First-principles data

| Crystal | Space group | Functional | Remark | Result | lab value |
|---|---|---|---|---|---|
| Ba4MgSb2Te2 | P-4m2 | HSE | - | magnetic moment per atom 0.00 Bohr magnetons per atom | - |
| Cs2MnBr4 | Cmc21 | r2SCAN+U+rVV10 | the magnetic order is undecided | magnetic moment per atom 0.71 Bohr magnetons per atom | - |
| Sr2ZnO2Br2 | I4/mmm | HSEsol | - | calculated electronic band gap 3.22 eV | - |
| CsNaCd2Te3 | P2221 | r2SCAN+rVV10 | - | calculated electronic band gap 1.46 eV | - |
| Hg2MnF6 | P42/mnm | r2SCAN+U | - | calculated direct band gap 0.62 eV | - |
| TlCrBrCl2 | Cmcm | r²SCAN | - | V/N 27.6 Å^3/atom | - |
| LiMnO(SO4) | Cc | r²SCAN | - | calculated density 3.27 g/cm3; energy above the convex hull of competing phases 63 meV per atom; cohesive energy (E_coh) 4.60 eV per atom | - |
| ZrAg2Zn | Fm-3m | GGA-PBE | - | ΔEf -0.10 eV per atom | - |
| Nb2PtC | P63/mmc | isotropic Eliashberg theory in r2SCAN | - | superconducting critical temperature Tc (isotropic Migdal–Eliashberg, r2SCAN) 7.0 K | - |
| LiMnO3 | Cc | r²SCAN | - | calculated electronic band gap 0.37 eV | - |
| FeVO4 | I-4 | r2SCAN+U | - | E_AFM − EFM at the same geometry -19.5 meV per magnetic atom; change in ferromagnetic stabilization energy per 1% increase in volume 0.23 meV per magnetic atom; ratio of magnetic moment magnitudes, parallel to antiparallel spin order 1.04 | - |
| magnesite (MgCO3) | R-3c | r²SCAN | - | calculated direct band gap 6.42 eV | - |
| Nb3Fe3Be2B | P-62m | r²SCAN | - | highest magnetic moment on any atom 1.74 μB; magnetization 0.00 T; absolute spin polarisation at the Fermi level 0.0 %; energy change from FM to the most stable non-FM ordering -75 meV per magnetic atom | - |
| SrGaSi | P-6m2 | GGA-PBE | - | magnetic moment per atom 0.00 Bohr magnetons per atom | - |
| AlB4O6N | F-43m | r²SCAN | - | calculated density 3.32 g/cm3; energy above the convex hull of competing phases 8 meV per atom; cohesive energy (E_coh) 6.75 eV per atom | - |
| LiOH | P63mc | r2SCAN+rVV10 | - | calculated direct band gap 4.62 eV | - |
| WMo2B2 | P4/mbm | r²SCAN | - | V/N 11.4 Å^3/atom | - |
| Sr3Ni2O5 | Immm | r2SCAN+U | - | ΔEf -2.23 eV per atom | - |
| ZrPtGe | F-43m | HSE | - | calculated electronic band gap 1.57 eV | - |
| KAcTe2 | Fm-3m | r2SCANh | - | magnetic moment per atom 0.00 Bohr magnetons per atom | - |
| BiCuOTe | P4/nmm | HSE | - | calculated electronic band gap 0.49 eV | band gap 0.4 eV (approximate value) |
| Gd2Ir6Cu6Zn5 | R-3m | r²SCAN | - | ΔEf -0.30 eV per atom | - |
| BaAgScTe3 | Cmcm | HSEsol | - | ΔEf -1.36 eV per atom | - |
| fluorite UO2 | - | r²SCAN | - | calculated density 10.96 g/cm3; cohesive energy (E_coh) 7.39 eV per atom | density 10.96 g/cm³ (fcc, crystal density), cohesive energy 7.3 eV per atom (heat of atomization of crystalline solid) |